Simulation summary

[DFT (LDA)] SnCdGePAs [P1, no. 1]: B0 = 63 GPa
[rVV10] C₁₄H₁₄Cl₂N₂O₄Pt [C2/c, no. 15], under an applied pressure of 3 GPa: me* = 3.35 m_0